DFT results

Compound; Symmetry; Case; Functional; Remark; Result
V6C3O; R3; -; PET-OMAD-S (machine-learned potential); -; "single-crystal elastic constant C44 140.0 GPa; Hill-averaged Poisson ratio 0.300; polycrystalline longitudinal elastic wave velocity v_l 8.300 km/s; transverse wave speed c_T in a polycrystalline solid 4.438 km/s; elastic Debye temperature θ_D 687.4 K"
InGaAsSb; P4/mmm; -; PET-MAD-S 1.6 (machine-learned potential); -; "single-crystal elastic constant C44 10.47 GPa; Hill-averaged Poisson ratio 0.323; polycrystalline longitudinal elastic wave velocity v_l 3.683 km/s; transverse wave speed c_T in a polycrystalline solid 1.883 km/s; elastic Debye temperature θ_D 219.0 K"
In4B2P3As3; P3m1; -; DFT-r2SCAN; -; "single-crystal elastic constant C44 31.22 GPa; Hill-averaged Poisson ratio 0.324; empirical-model Hv 4.338 GPa; polycrystalline longitudinal elastic wave velocity v_l 4.708 km/s; transverse wave speed c_T in a polycrystalline solid 2.405 km/s; elastic Debye temperature θ_D 285.2 K"
Na2GaBO4; I-4; -; SevenNet-l3i5 (machine-learned potential); -; "single-crystal elastic constant C44 72.43 GPa; Hill-averaged Poisson ratio 0.294; polycrystalline longitudinal elastic wave velocity v_l 6.662 km/s; transverse wave speed c_T in a polycrystalline solid 3.601 km/s; elastic Debye temperature θ_D 538.1 K"
AgAlSiTe4; I-4; -; PET-OMAD-S (machine-learned potential); -; "single-crystal elastic constant C44 26.90 GPa; Hill-averaged Poisson ratio 0.252; polycrystalline longitudinal elastic wave velocity v_l 3.281 km/s; transverse wave speed c_T in a polycrystalline solid 1.888 km/s; elastic Debye temperature θ_D 201.9 K"
Sc6RuS2; P-62m; -; MACE-MPA-0 (machine-learned potential); -; "single-crystal elastic constant C44 61.07 GPa; Hill-averaged Poisson ratio 0.346; polycrystalline longitudinal elastic wave velocity v_l 5.267 km/s; transverse wave speed c_T in a polycrystalline solid 2.556 km/s; elastic Debye temperature θ_D 321.7 K"
Al8P4As3Sb; P3m1; -; GFN1-xTB (tight binding); -; "single-crystal elastic constant C44 12.28 GPa; Hill-averaged Poisson ratio 0.378; empirical-model Hv 2.754 GPa; polycrystalline longitudinal elastic wave velocity v_l 5.348 km/s; transverse wave speed c_T in a polycrystalline solid 2.366 km/s; elastic Debye temperature θ_D 284.3 K"
LiVC2O6; R-3; -; DFT-r2SCAN; -; "single-crystal elastic constant C44 30.24 GPa; largest on-site spin moment 1.688 μB; Hill-averaged Poisson ratio 0.257; polycrystalline longitudinal elastic wave velocity v_l 6.729 km/s; transverse wave speed c_T in a polycrystalline solid 3.849 km/s; elastic Debye temperature θ_D 608.2 K"
Sc4ZrAg5; P4/mmm; -; PET-OMat-S (machine-learned potential); -; "single-crystal elastic constant C44 43.08 GPa; Hill-averaged Poisson ratio 0.367; polycrystalline longitudinal elastic wave velocity v_l 4.152 km/s; transverse wave speed c_T in a polycrystalline solid 1.904 km/s; elastic Debye temperature θ_D 234.1 K"
FeCo3Cd4; P4/mmm; -; SevenNet-l3i5 (machine-learned potential); doubtful: it relaxed to a cell whose proportions differ from the given one's by over 8%; "single-crystal elastic constant C44 71.30 GPa; Hill-averaged Poisson ratio 0.385; polycrystalline longitudinal elastic wave velocity v_l 4.378 km/s; transverse wave speed c_T in a polycrystalline solid 1.896 km/s; elastic Debye temperature θ_D 253.9 K"
CaSnTe2; P4/mmm; -; PET-MAD-S 1.6 (machine-learned potential); -; "single-crystal elastic constant C44 15.44 GPa; Hill-averaged Poisson ratio 0.253; polycrystalline longitudinal elastic wave velocity v_l 3.740 km/s; transverse wave speed c_T in a polycrystalline solid 2.151 km/s; elastic Debye temperature θ_D 223.2 K"
Sc4CGa2; I4/mmm; on the lattice of Y4CGa2; DFT-r2SCAN; -; "single-crystal elastic constant C44 12.24 GPa; Hill-averaged Poisson ratio 0.010; polycrystalline longitudinal elastic wave velocity v_l 3.349 km/s; transverse wave speed c_T in a polycrystalline solid 2.357 km/s; elastic Debye temperature θ_D 263.6 K"
InAuSn; I4/mmm; -; MACE-MPA-0 (machine-learned potential); -; "single-crystal elastic constant C44 1.40 GPa; Hill-averaged Poisson ratio 0.448"
Hf2V3Mo2; R-3m; -; MACE-MPA-0 (machine-learned potential); -; "single-crystal elastic constant C44 39.31 GPa; Hill-averaged Poisson ratio 0.409; polycrystalline longitudinal elastic wave velocity v_l 4.295 km/s; transverse wave speed c_T in a polycrystalline solid 1.685 km/s; elastic Debye temperature θ_D 223.7 K"
ordered Si0.5Ge0.1Sn0.4; R3m; -; PET-MAD-S 1.6 (machine-learned potential); -; "single-crystal elastic constant C44 30.14 GPa; Hill-averaged Poisson ratio 0.266; empirical-model Hv 5.075 GPa; polycrystalline longitudinal elastic wave velocity v_l 4.907 km/s; transverse wave speed c_T in a polycrystalline solid 2.771 km/s; elastic Debye temperature θ_D 309.4 K"
Ga2AlN2P; P3m1; -; PET-OMat-S (machine-learned potential); -; "single-crystal elastic constant C44 65.18 GPa; Hill-averaged Poisson ratio 0.263; empirical-model Hv 10.45 GPa; polycrystalline longitudinal elastic wave velocity v_l 6.965 km/s; transverse wave speed c_T in a polycrystalline solid 3.953 km/s; elastic Debye temperature θ_D 541.8 K"
NbW2Mo3Co7; R3m; -; PET-OMat-S (machine-learned potential); -; "single-crystal elastic constant C44 87.75 GPa; Hill-averaged Poisson ratio 0.297; polycrystalline longitudinal elastic wave velocity v_l 5.659 km/s; transverse wave speed c_T in a polycrystalline solid 3.042 km/s; elastic Debye temperature θ_D 431.1 K"
Sr3In2O5Te; P4/mmm; -; SevenNet-l3i5 (machine-learned potential); -; "single-crystal elastic constant C44 22.05 GPa; Hill-averaged Poisson ratio 0.339; polycrystalline longitudinal elastic wave velocity v_l 4.427 km/s; transverse wave speed c_T in a polycrystalline solid 2.187 km/s; elastic Debye temperature θ_D 274.4 K"
LiSc2NbO6; R3; -; MACE-MPA-0 (machine-learned potential); -; "single-crystal elastic constant C44 50.62 GPa; Hill-averaged Poisson ratio 0.239; polycrystalline longitudinal elastic wave velocity v_l 6.556 km/s; transverse wave speed c_T in a polycrystalline solid 3.839 km/s; elastic Debye temperature θ_D 553.4 K"
In3AlGa2P3Sb3; P31m; on the lattice of In3AlGa2As3Sb3; DFT-r2SCAN; -; "single-crystal elastic constant C44 25.72 GPa; Hill-averaged Poisson ratio 0.224; polycrystalline longitudinal elastic wave velocity v_l 4.386 km/s; transverse wave speed c_T in a polycrystalline solid 2.617 km/s; elastic Debye temperature θ_D 281.4 K"
MgPd5Al2; I4/mmm; -; PET-MAD-S 1.6 (machine-learned potential); -; "single-crystal elastic constant C44 72.96 GPa; Hill-averaged Poisson ratio 0.311; polycrystalline longitudinal elastic wave velocity v_l 4.769 km/s; transverse wave speed c_T in a polycrystalline solid 2.497 km/s; elastic Debye temperature θ_D 338.8 K"
ZrRuFeSn; F-43m; -; optPBE-vdW; -; "single-crystal elastic constant C44 91.56 GPa; Hill-averaged Poisson ratio 0.278; polycrystalline longitudinal elastic wave velocity v_l 5.665 km/s; transverse wave speed c_T in a polycrystalline solid 3.141 km/s; elastic Debye temperature θ_D 410.9 K"
Ni2AgSn2; P3m1; -; PET-OMat-S (machine-learned potential); -; "single-crystal elastic constant C44 40.44 GPa; Hill-averaged Poisson ratio 0.334; polycrystalline longitudinal elastic wave velocity v_l 4.260 km/s; transverse wave speed c_T in a polycrystalline solid 2.125 km/s; elastic Debye temperature θ_D 274.0 K"
BaSbAsO6; P-31m; -; MACE-MPA-0 (machine-learned potential); -; "single-crystal elastic constant C44 34.99 GPa; Hill-averaged Poisson ratio 0.284; polycrystalline longitudinal elastic wave velocity v_l 5.397 km/s; transverse wave speed c_T in a polycrystalline solid 2.965 km/s; elastic Debye temperature θ_D 396.0 K"